the reaction C6H6* → CHCHCHCHCHCH* on Co(0001) was studied in harmonic transition-state theory on RPBE//rev-vdW-DF2, where its base-10 logarithm of the reverse reaction rate constant in s⁻¹ at 300 °C equals 10.2 and its log10 of the probability of reaction per surface impingement from the gas at 300 °C equals -14.4.

The etch step HF(g) → F (on 1 Ti) + H (on 1 O) (HF splitting its H-F bond, starting over Ti and O) on bare anatase TiO₂(001) surface (1.28 nm² surface cell) was studied in RPBE//r2SCAN+rVV10 (remark: not checked against measurements), where its energy of reaction, separated reactants to product equals -2.16 eV.

A surface Al atom (bonded to 3 N, and to Cl of the adsorbate; level with the adsorbate-free surface's top heavy atom; Al-N 1.85 to 1.91 Å, Al-adsorbate Cl 2.34 Å; one of 2 alike) beside reacted AlCl3 (split into AlCl2 (on Al and N) and Cl (on Al)) on bare AlN(10-10) (coverage 1.08 per nm²) was studied in HSE06 ΔSCF on r2SCAN+rVV10 geometries (remark: its lab check passed, but had no case like this; other products may be lower), where its Al 2p3/2 binding energy shift relative to the substrate peak equals 1.28 eV.

An O atom (bonded to 1 In and 2 Ga; 2.93 Å from the defect) at an O vacancy holding one H (charge +1; as H on metal; the missing O was bonded to 1 In, 1 Ga and 1 Zn; nearest metals Zn at 1.8 Å, In at 2.2 Å, Ga at 2.7 Å, Zn at 3.3 Å and Zn at 3.7 Å) in amorphous phase of In-Ga-Zn-O with 1:3:2 cation stoichiometry was studied in HSE06 on r2SCAN geometries (remark: such values missed their lab check; a learned potential made the glass), where its ¹⁷O quadrupole coupling constant (C_Q) equals 5.14 MHz.

Within DFT (LDA), aluminum-doped HfO₂ in the polar Pca2_1 phase, Al on 6.25% of cation sites with compensating V_O on 1.56% of O sites ((001) film, +2% biaxial strain, Hf₃₀Al₂O₆₃ SQS cell, single domain, axis 1 = long axis, axis 3 ∥ P (fluorite reference)) (remark: not checked against measurements) is found to have a stiffness matrix element C11 of 287 GPa, a stiffness matrix element C22 of 373 GPa, a stiffness matrix element C33 of 373 GPa, a stiffness matrix element C23 of 125 GPa, a stiffness matrix element C13 of 96 GPa and a stiffness matrix element C12 of 92 GPa.

Within r2SCAN + Kubo-Greenwood on PBEsol geometries, IrSi in amorphous form (quenched from the melt, no thermal motion) (remark: this method missed its lab check on glasses; the true value may be far higher, owing to localization; a learned potential made the glass) is found to have a ρ(T → 0) of 407 μΩ cm.

Within transition-state theory on rev-vdW-DF2//r2SCAN+rVV10, bis(diethylamino)silane adsorbed on amorphous SiO2 with 4.1 OH per nm² (1.45 nm² cell) (remark: not checked against measurements; one patch of a glass that a learned potential made; the reference surface relaxed to a lower form; the slab has a lower form) is found to have an Arrhenius desorption activation energy of the intact molecule at 250 °C of 1.02 eV, a common logarithm of k_des in s⁻¹ for the molecularly adsorbed species leaving intact at 150 °C of 7.4, a common logarithm of k_des in s⁻¹ for the molecularly adsorbed species leaving intact at 250 °C of 9.7, a common logarithm of k_des in s⁻¹ for the molecularly adsorbed species leaving intact at 350 °C of 11.3 and a common logarithm of k_des in s⁻¹ for the molecularly adsorbed species leaving intact at 450 °C of 12.4.

polar orthorhombic (Pca21) HfO2 ((101) film at 0% biaxial strain, single domain, axis 1 the long one and 3 along the polarization as counted from fluorite) was studied in DFT (LDA) (remark: not checked against measurements), where its d33,eff of a clamped film along the film normal equals -2.92 pm/V.

Asᵢ in silicon carbodiimide nitride [Aea2] was studied in G0W0 from r2SCAN + r2SCAN relaxation energies (remark: a lower state may be missing; an unsure finite-size correction; the carriers may be the host's own; a charge may not be stable; the host's gap may be too narrow; not converged with the cell's size; not checked against measurements), where its (-2/-3) CTL above the VBM equals 5.63 eV.

the reaction CH2OH* → CHOH* + H* on N-terminated ε-TaN(10-11) was studied in rev-vdW-DF2 (remark: not checked against measurements), where its Δ_rE for separately adsorbed species equals -0.54 eV.

A Pt_Si-Fᵢ pair in silicon (charge 0, spin 1/2, about Cs symmetry, nucleus: Si with 4 Si at 2.34 to 2.37 Å, 4.02 Å from the atom with the most spin, mean of 2 alike) was studied in DFT-HSE06 (remark: sensitive to the k-mesh; the isotropic part lacks core polarization), where its ²⁹Si Fermi contact term equals -15.7 MHz and its axial component b of the ²⁹Si hyperfine tensor (A∥ = a + 2b) equals -3.10 MHz.

Within DFT-PBEsol, Zn/Si co-substituted wurtzite Al₀.₆₇Sc₀.₃₃N with cation-site fractions of 2.08% Zn and 2.08% Si (fully relaxed, single Al₃₀Sc₁₆SiZnN₄₈ SQS, single domain) (remark: not checked against measurements) is found to have a stiffness matrix element C11 of 294 GPa, a stiffness matrix element C12 of 147 GPa, a stiffness matrix element C13 of 132 GPa, a stiffness matrix element C33 of 187 GPa and a stiffness matrix element C44 of 94 GPa.

Within r2SCAN+rVV10, single Ta atom on freestanding h-BN monolayer with a 21.8° tilt grain boundary of pentagon-heptagon (5-7) pairs containing B-B bonds (adsorption geometry, approach from the underside) is found to have a Q_B(Ta) of 1.19 e, a Hirshfeld magnetic moment of Ta of 1.17 Bohr magnetons, a total spin moment M_tot of 1 Bohr magnetons, a closest Ta–N distance of 1.96 Å and a closest Ta–B distance of 2.06 Å.

Within DFT-r2SCAN, the bcc W(110)/fcc Cu(111) interface with 7 F atoms/nm² (bottom-up sequence, lattice matching 14:18 (surface cells), largest strain 1.3%, in-plane rotation of close-packed rows 6° per successive crystal) (remark: an idealized interface; a lower structure may exist) is found to have a net Bader charge per unit area of the F of -5.0 e/nm².

the gas-phase dissociative electron attachment e⁻ + RuMe2 → RuMe + CH3⁻ was studied in r2SCAN-D4//ωB97X-D3(BJ) (remark: not checked against measurements), where its thermochemical reaction threshold ΔE(0 K) equals 2.43 eV.

Within transition-state theory on r2SCAN+rVV10, one HCl molecule in a-C:H network whose H atomic fraction is 36% (represented by C₉₆H₅₄) (bottleneck of one supercell, 25-atom C ring, centered 1.47 Å from the nearest atom of the pristine host, shortest guest–host distance 1.94 Å for H···H) (remark: not checked against measurements; the glass is a bond-switching model; may hold only below about 10^4 Pa; for the intact gas, which may also react with the glass; uncertain by an order of magnitude or more; a real film may be far more permeable) is found to have a log10 P at 25 °C for that cell (dilute-gas permeability P in mol/(m·s·Pa)) of -53.4.

Within r2SCAN+rVV10, Ca/Sn co-substituted wurtzite AlN with cation-site fractions of 16.7% Ca and 16.7% Sn (fully relaxed, single Al₃₂Ca₈Sn₈N₄₈ SQS, single domain) is found to have a frozen-ion piezoelectric constant e33 of -0.47 C/m2, a piezoelectric tensor component e33, internal-displacement contribution of 1.86 C/m2 and a clamped-ion elastic stiffness constant c33 of 383 GPa.

Within DFT-r2SCAN, interstitial Si in α-TeO2 [P41212] (remark: this charge state isn't settled) is found to have a shortest Si–O bond length, q = +4 of 1.62 Å, a shortest Si–O bond length, q = +3 of 1.62 Å and a shortest Si–O bond length, q = +1 of 1.62 Å.

Within transition-state theory on HSE06-D3(BJ)//r2SCAN+rVV10, the reaction [C5H7O2]* + Mo(PhEt)2 → [C5H7O2]Mo(PhEt)* + PhEt (Mo(PhEt)2 = bis(ethylbenzene)molybdenum) at a full inhibitor layer of acetylacetone (enol) (bound by Hacac + OH* → C5H7O2* + H2O; 3.6 per nm²) on OH-terminated amorphous Al₂O₃ (7.2 OH nm⁻²) (cell footprint 1.11 nm², gas pressure set to 10 Pa) (remark: not checked against measurements; crowded by its periodic images; from a constrained structure, not a true saddle; one patch of a glass that a learned potential made; the slab has a lower form; the top may be a constrained point on the way into the layer; the true top may be higher; with estimated vibrations) is found to have an Arrhenius activation energy of the reaction from the adsorbed state at 250 °C of 2.75 eV and a decadic logarithm of the rate coefficient in s⁻¹ for reaction out of the adsorbed state at 250 °C of -14.3.

gallium(III) arsenide [F4̄3m] (shear plane (001), shear direction [100], remaining stresses zero) was studied in DFT-r2SCAN, where its strain perpendicular to the slip plane at a shear strain of 21% equals 3.8 %, its strain perpendicular to the slip plane at a shear strain of 24.5% equals 4.7 %, its strain perpendicular to the slip plane at a shear strain of 28% equals 5.3 %, its strain perpendicular to the slip plane at a shear strain of 29.9% equals 5.5 %, its strain perpendicular to the slip plane at a shear strain of 31.5% equals 5.6 % and its strain perpendicular to the slip plane at a shear strain of 33.2% equals 5.4 %.

Fᵢ in titanium disilicide [Cmcm] (at 1 bar F₂, assuming no compound formation) was studied in PBEsol on rescaled r2SCAN geometries (remark: not checked against measurements), where its log10 of the fluorine solubility (atoms per host atom) at 100 °C equals -12.9, its log10 of the fluorine solubility (atoms per host atom) at 400 °C equals -9.1 and its log10 of the fluorine solubility (atoms per host atom) at 800 °C equals -7.2.

Hexamethyldisilazane adsorbed on bare copper(111) (0.88 nm² supercell) was studied in r2SCAN+rVV10 (remark: crowded by its periodic images), where its adsorption-induced change in cell dipole moment, positive with the positive end outward equals 0.25 e Å, its work function change upon adsorption equals -0.49 eV, its zero-point energy (ZPE) contribution to the adsorption energy equals -0.06 eV and its entropy change on adsorption (harmonic approximation, 250 °C, 1 bar) equals -157 J/(mol K).

Within r2SCAN-D4//ωB97X-D3(BJ), the gas-phase dissociative ionization e⁻ + InH3(py) → InH3 + pyridine⁺ + 2 e⁻ (py: pyridine) (remark: not checked against measurements) is found to have a thermochemical reaction threshold ΔE(0 K) of 9.67 eV.

the NH₃-aided reaction of SiF₃-N(SiH₃)₂ (SiN cluster model) with liquid water to break the Si-N bond (3 additional explicit water molecules, 1 M etchant, associative mechanism) was studied in ωB97M-V/SMD//B3LYP-D4 (remark: this method missed its lab check; the change with temperature is unreliable; ωB97M-V's Si-N barriers are far below those from measured etch rates), where its Gibbs free energy of activation ΔG‡ at 80 °C for the greatest climb from the reactants or any previously reached minimum equals 58.3 kJ/mol and its base-10 logarithm of the per-bond Eyring rate in s⁻¹ at 80 °C and an etchant concentration of 1 mol L⁻¹ equals 4.2.

oxygen interstitial in the subsurface region of Ir(111) (least strongly bound atom of the O adlayer (10.3 nm⁻², 6 per cell), lowest-energy site at a depth of 2.15 to 4.3 Å, other adatoms remaining on the surface) was studied in rev-vdW-DF2 (remark: this method missed its lab check on pure metals), where its energy relative to adsorbed O equals 3.08 eV.

SiO₂/Si(110) interface with a nearby oxygen vacancy (0.2 Å from interface 1 in a-SiO₂, coordinated by 2 Si) was studied in HISS (remark: one site in one model; one charge is only metastable; not converged with the cell's size; the same calculation in HSE06 missed its lab check), where its thermodynamic transition level ε(+2/+1) relative to the Si valence band maximum equals -0.04 eV and its thermodynamic transition level ε(+2/0) relative to the Si valence band maximum equals -0.74 eV.

an anatase cell of 8 TiO₂ units with 1 of its titanium atoms replaced by silicon ((001)-oriented film under 0% biaxial strain, space group P4̄2m) was studied in r2SCAN+rVV10 (remark: not checked against measurements), where its O character of the VBM equals 0.95, its Ti character of the VBM equals 0.05 and its Ti weight at the conduction band minimum (CBM) equals 0.98.

Interstitial Si in zinc-blende SiGe [F-43m] (an ordered alloy, charge -1, spin 1/2, about C1 symmetry, nucleus: Si with 3 Ge at 2.34 to 2.56 Å and 1 Si at 2.46 Å, part of the defect, 2.55 Å from the atom with the most spin) was studied in DFT-HSE06 (remark: the state is in doubt; probably depends on the cell's size), where its N↑ − N↓ in the atom's Voronoi cell equals 0.150 electrons, its s contribution to the site's PAW-sphere spin magnetisation equals 0.003 electrons, its N_p↑ − N_p↓ in the atom's PAW sphere equals 0.057 electrons and its N_d↑ − N_d↓ in the atom's PAW sphere equals 0.001 electrons.

Within rev-vdW-DF2, the conversion of adsorbed CHCHC(C)O and adsorbed oxygen into adsorbed CCHC(C)O and adsorbed OH on Ru(101̄5) is found to have a d_TS(C-H), breaking bond of 1.43 Å, a transition-state H–O distance for the bond being formed of 1.30 Å, a TS imaginary mode frequency with a frozen slab (absolute value) of 1583 cm-1, a q_Bader(ads) at the TS of -1.99 e and a ZPE correction to the forward barrier of -0.10 eV.

An inhibitor layer of butylphosphonic acid (bound by BuPO3H2 + OH* → PC4H10O3* + H2O) on amorphous MoO3 with 4.1 OH per nm² (a model of molybdenum's native oxide) (1.46 nm² cell) was studied in optB88-vdW//r2SCAN+rVV10 (remark: r2SCAN+rVV10 missed its lab check on layers' densities and losses; one patch of a glass that a learned potential made; sensitive to the site; some protons have moved), where its incremental reaction energy per molecule from 0 to 0.7 molecules per nm² equals -1.01 eV, its incremental reaction energy per molecule from 0.7 to 1.4 molecules per nm² equals -0.92 eV, its incremental reaction energy per molecule from 1.4 to 2 molecules per nm² equals -1.34 eV, its incremental reaction energy per molecule from 2 to 2.7 molecules per nm² equals -0.39 eV and its incremental reaction energy per molecule from 2.7 to 3.4 molecules per nm² equals -0.99 eV.

BOCH(CH₂N(CH₃)₂)(CH₃)* on Ni(111) was studied in r2SCAN+rVV10//rev-vdW-DF2 (remark: the same calculation in rev-vdW-DF2 missed its lab check), where its formation energy relative to BH₃(g), H₂O(g), CH₄(g), NH₃(g) and H₂(g) equals 1.64 eV.

tetragonal pentatungsten trisilicide (cell and coordinates from the r²SCAN meta-GGA) was studied in r2SCAN + SOC + Boltzmann transport with a constant mean free path (remark: the same calculation in r2SCAN missed its lab check; a component's sign depends on the scattering that is assumed), where its initial slope dρ_H/dB of the ordinary Hall resistivity for B ∥ a at 295 K (negative if electron-like) equals -4.34 ×10⁻¹⁰ m³/C, its ordinary weak-field Hall coefficient at 295 K with the field along the c axis (negative for electron-like carriers) equals -0.372 ×10⁻¹⁰ m³/C and its ordinary Hall effect (OHE) coefficient averaged over orientations at 295 K (weak field, negative for electrons) equals -3.02 ×10⁻¹⁰ m³/C.